With optB88-vdW, we obtain for AuCu2Y4Zn [No. 166] a density of states within about 0.4 eV of the Fermi energy of 0.757 states/eV per atom.
Calculations on Al4Pd5Pt7 [No. 38] with TM (remark: doubtful) yield an extinction coefficient at 589 nm of 3.901.
With r2SCAN, we obtain for Bi substituting for Se in zinc-blende MgSe [F-43m] (1 in 27) a net spin magnetic moment per cell of 1 μ_B and a maximum site-projected spin moment of 0.325 μ_B.
Calculations on neutral Hg_Sn in Cs2Hg2SnTe4 [No. 2] (36 atoms per supercell) with PBEsol yield an average outward movement of the atoms coordinating the defect site of 0.013 Å and a maximum displacement of a host atom from its unrelaxed position of 0.921 Å.
With LAK, we obtain for La4MnOS6 [No. 186] (remark: not the ground state) a maximum site-projected spin moment of 4.394 μ_B.
Calculations on the (100) surface of ErOs2Si2 [I4/mmm] (4.1 Å film) with SCAN+rVV10 yield a spin polarization around the Fermi energy of -1.81 % and a maximum site-projected spin moment of 2.990 μ_B.
Calculations on Zn substituting for Sn in rock-salt SnSe [Fm-3m] (1 in 16) with HSE06 yield a computed HOMO-LUMO energy gap ΔE_HL of 0.116 eV.
With r2SCAN, we obtain for neutral Ni_i in Co5NiSe8 [No. 119] (28 atoms per supercell) a density of states within about 0.4 eV of the Fermi energy of 0.564 states/eV per atom.
Calculations on the (010) surface of FePd2Ni6 [C2/m] (7.1 Å film) with r2SCAN yield a computed E_gap of 0.00 eV.
With PBEsol, we obtain for Bi3PS3 [No. 11] (remark: doubtful: the gap is so narrow that the bands may be inverted) a reciprocal of the direction-averaged inverse hole effective mass of 0.123 m₀.
Calculations on a (10-10) surface slab of InPdTi (thickness ~8 Å, Mg replacing the outermost In atoms) with TM yield a density of states within about 0.2 eV of the Fermi energy of 0.970 states/eV per atom.
Calculations on Cr substituting for Zn in ZnTe [P6422] (1 in 12) with r2SCAN yield a cell length a of 4.287 Å, a lattice parameter c of 9.779 Å, an average distance from the dopant site to its 4 nearest neighbors of 2.751 Å and a volumetric strain based on volume per atom of 0.445 %.
With r2SCAN, we obtain for BaCoO8Se2 [No. 148] a maximum site-projected spin moment of 2.666 μ_B.
Calculations on Sb_Mo (3-fold site) in MoReS3Te [No. 6] (substitution level 1/4) with r²SCAN+rVV10 yield a cell length a of 5.794 Å, a unit-cell parameter b of 3.257 Å, a lattice parameter c of 13.24 Å, an average distance from the dopant site to its 3 nearest neighbors of 2.556 Å and a volumetric strain based on volume per atom of 4.226 %.
With HSE06, we obtain for the (010) surface of Cd6SSe5 [No. 65] (16.8 Å thick) an EA of 4.98 eV.
Calculations on Pt_Ni in CuNiSrZn [No. 160] (substitution level 1/8) with r²SCAN+rVV10 yield a density of states within about 0.4 eV of the Fermi energy of 0.464 states/eV per atom.